ordered Zn0.5Cd0.5In2Se4 (C2) by DFT (PBEsol) → lattice parameter along the a axis 8.163 angstrom, b-axis lattice constant 11.52 angstrom, length of lattice vector c 8.146 angstrom, theoretical density 5.502 g/cm^3, mean NN distance 2.546 angstrom, β angle of the conventional unit cell 90.27 °
γ′-Co3Al by SevenNet-l3i5 (machine-learned potential) → average volume per atom 11.4 Å³ per atom